(10-10)-oriented Zn2RuSi surface in P63/mmc, hexagonal, 3.4-Å-thick slab
functional: DFT-PBEsol
work function: 3.93 eV

Sc5Ir4In in P4/mmm, (110) surface, 4.4 Å film
functional: DFT-HSE06
calculated band gap: 0.00 eV

Cu2MgGeS3Se in Cm, monoclinic
functional: DFT-HSE06
volume: 20.2 Å³ per atom

Al2CaSi2 in P63/mmc, hexagonal, substitutional germanium on the silicon site, on 1 of 12 sublattice sites
functional: r2SCAN+SOC
density of states within about 0.4 eV of the Fermi level: 0.144 states/eV per atom

SnCd2Pb2Se5 in C2/m, monoclinic, neutral cadmium vacancy defect, 30 atoms/cell
functional: DFT-r2SCAN
mean outward shift of the defect site's first shell of neighbours: 0.144 Å
largest shift of a host atom: 0.319 Å

AlAuHf in P-6m2, hexagonal, neutral aluminum vacancy defect, 36 atoms/cell
functional: SCAN+rVV10
remark: doubtful
density of states within about 0.4 eV of the Fermi level: 0.510 states/eV per atom

ZrGeO4 in I41/amd
functional: SevenNet-l3i5+D3(BJ) (machine-learned potential)
lowest optical phonon at the zone centre (negative if imaginary): 105.3 cm⁻¹

MgVO3 in Cmcm, Sb substituting for V, 1 in 6
functional: DFT-HSE06
remark: doubtful: it includes the strain energy of another functional's geometry
substitution energy: 6.25 eV